When FrK$_{2}$As in Fm$\bar{3}$m is calculated with mBEEF (remark: doubtful), the hole eff. mass (directional harmonic avg.) is 0.496 m₀. When InAl$_{3}$P$_{2}$Sb$_{2}$ in P3m1 is calculated with LDA (remark: doubtful: the gap is so narrow that the bands may be inverted), the hole eff. mass (directional harmonic avg.) is 0.212 m₀. When K$_{2}$AlGaSe$_{4}$ in C2 is calculated with PBEsol, the hole eff. mass (directional harmonic avg.) is 1.033 m₀, the shear modulus (VRH average) is 8.54 GPa, the Young's modulus (Voigt–Reuss–Hill average) is 21.88 GPa, the highest Γ-point phonon frequency of the simulation cell is 382.0 cm⁻¹, the energy of mixing ΔE$_{mix}$ (reference states: KGaSe$_{2}$ and KAlSe$_{2}$, both in space group C2/c) is 2.265 meV per atom and the Poisson's ratio (Voigt–Reuss–Hill average) is 0.281. We ran r²SCAN on Mg6STeSe4 in C2/m and found that its hole eff. mass (directional harmonic avg.) is 0.424 m₀, its shear modulus (VRH average) is 44.53 GPa, its Young's modulus (Voigt–Reuss–Hill average) is 108.7 GPa, its energy of mixing ΔE$_{mix}$ (reference states: Mg$_{6}$SSe$_{5}$ and Mg$_{6}$STe$_{5}$, both in space group C2/m) is 17.71 meV per atom, its Poisson's ratio (Voigt–Reuss–Hill average) is 0.221 and its longitudinal wave speed c$_{L}$ in a polycrystal is 5.493 km/s. When CdAl$_{4}$SbAs$_{3}$Se in Pm is calculated with HSE06, the hole eff. mass (directional harmonic avg.) is 0.305 m₀ and the median optical transition energy is 4.961 eV. We ran HSE06 on K$_{2}$CdGeSe$_{4}$ in I$\bar{4}$2m and found that its hole eff. mass (directional harmonic avg.) is 0.910 m₀. We ran r²SCAN on Ba$_{2}$SrCaSe$_{4}$ in P2/m and found that its hole eff. mass (directional harmonic avg.) is 0.533 m₀. We ran r²SCAN on BiSb$_{3}$V$_{4}$O$_{16}$ in P2 (remark: doubtful: two programs disagree under PBEsol) and found that its hole eff. mass (directional harmonic avg.) is 1.550 m₀. When ZnPS$_{3}$ in P$\bar{1}$ is calculated with LDA, the hole eff. mass (directional harmonic avg.) is 1.058 m₀. When SnC$_{5}$Si$_{2}$ in I$\bar{4}$ is calculated with PBEsol, the hole eff. mass (directional harmonic avg.) is 0.442 m₀, the shear modulus (VRH average) is 172.2 GPa, the Young's modulus (Voigt–Reuss–Hill average) is 411.2 GPa, the elastic modulus C$_{11}$ is 386.0 GPa, the elastic modulus C$_{12}$ is 136.1 GPa and the elastic modulus C$_{13}$ is 144.0 GPa. We ran TASK on Ag$_{3}$I$_{2}$ClBr$_{6}$ in C2/m and found that its hole eff. mass (directional harmonic avg.) is 1.159 m₀. We ran r²SCAN on NaAg3ZrSe4 in P-43m and found that its hole eff. mass (directional harmonic avg.) is 0.666 m₀, its shear modulus (VRH average) is 10.05 GPa, its Young's modulus (Voigt–Reuss–Hill average) is 27.30 GPa, its elastic modulus C$_{11}$ is 53.79 GPa, its elastic modulus C$_{12}$ is 21.01 GPa and its elastic modulus C$_{44}$ is 7.17 GPa.